amorphous Si3N4 with 4.3 NH2 and 4.3 NH per nm², reaction N-H* + HfCl4 → N-HfCl3* + HCl at a full inhibitor layer of benzenethiol (bound by PhSH + NH2* → C6H5S* + NH3; 3.4 per nm²), less one molecule per cell,, 1.16 nm² cell | r2SCAN+rVV10 (remark: not checked against measurements; its edge-sharing tetrahedra may be unusually reactive; one patch of a glass that a learned potential made; the slab has a lower form) | saddle-point energy relative to the isolated reactants 0.12 eV | energy barrier with respect to the adsorbed state 1.47 eV | ΔE‡ shift of the TS level by the inhibitor (inhibited − uninhibited, best site on each) 1.41 eV | reaction energy with the products still adsorbed, referenced to the separated reactants -0.38 eV | E(separated products) − E(separated reactants) 0.08 eV
a-SiO$_{2}$ with an OH site density of 4.1 sites/nm², reaction O-[C3H9Si]* + InCp → O-In* + [C3H9Si]C5H5 (InCp = (cyclopentadienyl)indium) at a full inhibitor layer of (dimethylamino)trimethylsilane (bound by SiMe3(NMe2) + H* → SiC3H9* + C2H7N; 2.8 per nm²), less one molecule per cell,, slab cell with a surface area of 1.45 nm² | r2SCAN+rVV10 (remark: not checked against measurements; one patch of a glass that a learned potential made; the slab has a lower form) | saddle-point energy relative to the isolated reactants 2.06 eV | energy barrier with respect to the adsorbed state 2.64 eV | reaction energy with the products still adsorbed, referenced to the separated reactants 0.59 eV | E(separated products) − E(separated reactants) 1.38 eV
a-HfO$_{2}$ with an OH site density of 6.7 sites/nm², reaction Ru(tmm)(CO)3 → Ru(tmm)(CO)2* + CO (Ru(tmm)(CO)3 = tricarbonyl(trimethylenemethane)ruthenium) at a full inhibitor layer of 3-hexyne (bound by hexyne + H* → C6H11*; 2.5 per nm²), less one molecule per cell,, slab cell with a surface area of 1.19 nm² | rev-vdW-DF2//r2SCAN+rVV10 (remark: not checked against measurements; one patch of a glass that a learned potential made) | saddle-point energy relative to the isolated reactants 1.44 eV | energy barrier with respect to the adsorbed state 2.12 eV | ΔE‡ shift of the TS level by the inhibitor (inhibited − uninhibited, best site on each) 0.55 eV | reaction energy with the products still adsorbed, referenced to the separated reactants 1.30 eV | E(separated products) − E(separated reactants) 1.30 eV
W(110) (clean surface), reaction Zr(NMe2)4 → C8H23N4Zr* + H* (by C-H scission; Zr(NMe2)4 = tetrakis(dimethylamido)zirconium) at a full inhibitor layer of butanethiol (bound by BuSH → C4H9* + S* + ½ H2; 2.7 per nm²), slab cell with a surface area of 1.48 nm² | r2SCAN+rVV10 (remark: not checked against measurements) | saddle-point energy relative to the isolated reactants -0.14 eV | energy barrier with respect to the adsorbed state 0.42 eV | ΔE‡ shift of the TS level by the inhibitor (inhibited − uninhibited, best site on each) 3.64 eV | reaction energy with the products still adsorbed, referenced to the separated reactants -0.46 eV
a-Al$_{2}$O$_{3}$ with an OH site density of 7.2 sites/nm², reaction Mo(CO)6 → Mo(CO)5* + CO at a full inhibitor layer of hexafluoroacetylacetone (enol) (bound by Hhfac + OH* → C5HO2F6* + H2O; 2.7 per nm²), less one molecule per cell,, slab cell with a surface area of 1.11 nm² | ωB97M-V//r2SCAN+rVV10 (remark: not checked against measurements; an unconfirmed saddle; one patch of a glass that a learned potential made; the slab has a lower form) | saddle-point energy relative to the isolated reactants 1.25 eV | energy barrier with respect to the adsorbed state 1.84 eV
Ru(0001) (clean surface), reaction MoO2Cl2 → MoO2Cl* + Cl* at a full inhibitor layer of trimethoxy(propyl)silane (bound by Si(nPr)(OMe)3 → SiC6H15O3* + ½ H2; 1.9 per nm²), slab cell with a surface area of 1.57 nm² | optB88-vdW//r2SCAN+rVV10 (remark: not checked against measurements; the inhibitors move aside, over an unknown barrier; the top may be a constrained point on the way into the layer) | saddle-point energy relative to the isolated reactants -0.41 eV